1. Fe18O27·2H2O [C2]: r2SCAN+U+rVV10 largest site-resolved magnetic moment 3.93 μ_B, magnetic polarization J 0.00 T, energy change from FM to the most stable non-FM ordering -256 meV per magnetic atom
2. tetragonal Mn₄AlSnGe [P4/nmm, no. 129]: r²SCAN largest site-resolved magnetic moment 3.88 μ_B, magnetic polarization J 0.00 T, magnitude of the spin polarization at the Fermi level 27 %, energy change from FM to the most stable non-FM ordering -148.9 meV per magnetic atom
3. rhombohedral Ag₂IrWO₆ [R3̄, no. 148]: r²SCAN largest site-resolved magnetic moment 0.40 μ_B, magnetic polarization J 0.10 T, magnitude of the spin polarization at the Fermi level 87 %, energy change from FM to the most stable non-FM ordering 21 meV per magnetic atom
4. Mn2SnGe [P6/mmm]: r²SCAN largest site-resolved magnetic moment 2.75 μ_B, magnetic polarization J 0.82 T, magnitude of the spin polarization at the Fermi level 26 %, energy change from FM to the most stable non-FM ordering 13 meV per magnetic atom